PW91 run on TaGe2Sb [R3m], (11-20) surface, 7.3 Å film finished: electron work function = 4.64 eV
r2SCAN run on Ge3C [P2/m], P_C center, dopant: P, 25% finished: electronic density of states near the Fermi level (within about 0.4 eV) = 0.195 states/eV per atom